Computed values

MnGe in No. 198, dilute Sb solute | r2SCAN meta-GGA (remark: it replaces Ge) | heat of solution at saturation 0.79 eV | change of volume 11.4 Å³ per solute atom